Simulation summary

At the r2SCAN+rVV10 level, C15H10BrNO2 (#9) shows a nitrogen electric field gradient (Vzz) of -8.21 ×10²¹ V/m², a quadrupole asymmetry parameter for nitrogen of 0.08, a magnitude of e²qQ/h at the N site of 4.06 MHz, a position of the highest-frequency peak in the nitrogen NQR spectrum of 3.12 MHz, a bromine electric field gradient (Vzz) of 85.6 ×10²¹ V/m² and a quadrupole asymmetry parameter for bromine of 0.08.
According to r²SCAN, LaRhGeSi2 (I4mm) has a lanthanum electric field gradient (Vzz) of 0.76 ×10²¹ V/m², a quadrupole asymmetry parameter for lanthanum of 0.00, a magnitude of e²qQ/h at the La site of 3.77 MHz, a position of the highest-frequency peak in the lanthanum NQR spectrum of 0.808 MHz, a rhodium electric field gradient (Vzz) of -2.66 ×10²¹ V/m² and a quadrupole asymmetry parameter for rhodium of 0.00.
At the r²SCAN level, NaBa2IO6 (Fm-3m) shows a sodium electric field gradient (Vzz) of 0.00 ×10²¹ V/m², a barium electric field gradient (Vzz) of 0.00 ×10²¹ V/m², an iodine electric field gradient (Vzz) of 0.00 ×10²¹ V/m², an oxygen electric field gradient (Vzz) of 13.1 ×10²¹ V/m², a quadrupole asymmetry parameter for oxygen of 0.00 and a magnitude of e²qQ/h at the O site of 8.14 MHz.
At the r²SCAN level, YMgRh (#62) shows a rhodium electric field gradient (Vzz) of -5.57 ×10²¹ V/m² and a quadrupole asymmetry parameter for rhodium of 0.34.
According to r²SCAN, Ca2La2MgTi3O12 (#14) has a calcium electric field gradient (Vzz) of -1.99 ×10²¹ V/m², a quadrupole asymmetry parameter for calcium of 0.11, a magnitude of e²qQ/h at the Ca site of 1.97 MHz, a position of the highest-frequency peak in the calcium NQR spectrum of 0.421 MHz, a lanthanum electric field gradient (Vzz) of 11.1 ×10²¹ V/m² and a quadrupole asymmetry parameter for lanthanum of 0.93.
According to r²SCAN, Ac(NO3)2Br (#15) has an actinium electric field gradient (Vzz) of 25.9 ×10²¹ V/m², a quadrupole asymmetry parameter for actinium of 0.47, a nitrogen electric field gradient (Vzz) of -1.14 ×10²¹ V/m², a quadrupole asymmetry parameter for nitrogen of 0.68, a magnitude of e²qQ/h at the N site of 0.563 MHz and a position of the highest-frequency peak in the nitrogen NQR spectrum of 0.518 MHz.
At the r²SCAN level, Cr2Rh3 (#139) shows a chromium electric field gradient (Vzz) of -1.38 ×10²¹ V/m², a quadrupole asymmetry parameter for chromium of 0.03, a magnitude of e²qQ/h at the Cr site of 5.01 MHz and a position of the highest-frequency peak in the chromium NQR spectrum of 2.50 MHz.
At the r²SCAN level, SrPt2In2 (#139) shows a strontium electric field gradient (Vzz) of 6.91 ×10²¹ V/m², a quadrupole asymmetry parameter for strontium of 0.00, a magnitude of e²qQ/h at the Sr site of 51.0 MHz and a position of the highest-frequency peak in the strontium NQR spectrum of 8.49 MHz.